First-principles data

With PBEsol + Boltzmann transport, we obtain for CuNi$_2$Ti (space group Pmmn, orthorhombic) (axes labelled so that a is shorter than b) (remark: the same calculation in r2SCAN missed its lab check) a phonon-limited resistivity at 373 K (along a) of 13.4 μΩ cm, a phonon-limited resistivity at 373 K (along b) of 15.7 μΩ cm, a phonon-limited resistivity at 373 K (along c) of 36.0 μΩ cm and a phonon-limited resistivity at 373 K (averaged over directions) of 18.1 μΩ cm.
With ωB97X-D3(BJ), we obtain for gaseous HfCl3⁺ (singlet, cation of: hafnium trichloride) a zero-point energy of 0.102 eV.
With scalar-relativistic LDA, we obtain for a single gas-phase pair of neutral B and Ir atoms (lowest-lying state found, central collision (b = 0), energy in the centre-of-mass frame) (remark: not checked against measurements) a distance of closest approach (at 1000 eV) of 0.420 Å and a distance of closest approach (at 3000 eV) of 0.2753 Å.
With HSE06 on r²SCAN geometries, we obtain for a Ga atom (bonded to 5 O; 2.59 Å from the defect) at an O vacancy (charge +2; the missing O was bonded to 1 In and 2 Ga; nearest metals Ga at 2.1 Å, In at 2.4 Å, Ga at 2.6 Å, In at 3.3 Å and In at 3.3 Å) in In-Ga-O in the amorphous phase (In:Ga at. ratio 2:1) (remark: such values missed their lab check; a learned potential made the glass) a quadrupole coupling C_Q of ⁷¹Ga of -21.5 MHz.